Pb₄CaTe₅ in R-3m was studied in TM, where its harmonic average of the effective mass of holes over crystal directions equals 0.173 m₀.
Within r2SCAN, defect chalcopyrite HgGa₂Se₄ in I-4 is found to have a harmonic average of the effective mass of holes over crystal directions of 0.294 m₀.
Within r2SCAN, Na₂SiN₂ in C2/m (on the lattice of Na2CN2) is found to have a harmonic average of the effective mass of holes over crystal directions of 1.486 m₀.
La₂MoO₆ in I-42m (at 12 GPa) was studied in PBEsol (remark: doubtful), where its harmonic average of the effective mass of holes over crystal directions equals 1.857 m₀.